{"formula": "rutile WO2", "sg": "P42/mnm", "case": "(100) surface, 7.5 Å film", "xc": "DFT-PBE", "E_surf [J/m2]": 1.54}
{"formula": "B19 TiPt(001) surface", "case": "4.8 Å thick", "xc": "DFT-PBEsol", "E_surf [J/m2]": 1.91}